{"formula": "water-solvated [BF3(H2O)] complex", "case": "tetrahedral geometry, singlet state", "xc": "B3LYP-D4/C-PCM with 12 explicit outer waters", "average bond distance r(B–F) [angstrom]": 1.406, "mean B–O(water) bond distance [angstrom]": 1.483, "number of H-bonds donated by the solute to the outer waters": 2, "number of hydrogen bonds donated to the solute by outer-shell water molecules": 2}